{"formula": "Ti5As3", "sg": "Pnma", "case": "(011) surface", "xc": "r²SCAN", "work function [eV]": 4.04}